Computed values

According to LDA, Sr4SeO3 in Pm-3m (remark: doubtful: it includes the strain energy of another functional's geometry) has an enthalpy of mixing ΔH_mix from the Fm-3m end members SrO and SrSe of 347.1 meV per atom.